Simulation summary

LAK on r²SCAN geometries gives an O atom (neighbours Zn at 1.95 Å (which has 4 O), Ga at 1.96 Å (5 O), Zn at 2.05 Å (5 O), In at 2.13 Å (5 O); 2.54 Å from the defect) at interstitial H (charge -1; as H on metal; nearest metals Zn at 1.7 Å, In at 1.8 Å, Ga at 2.9 Å, Zn at 3.0 Å and In at 3.2 Å) in non-crystalline InGaZnO$_4$ (remark: such values missed their lab check; a learned potential made the glass; usually not the lowest form at this charge; includes a lasting rearrangement of the glass) a quadrupole coupling C_Q of ¹⁷O of 1.89 MHz and a field-gradient asymmetry η of 0.50.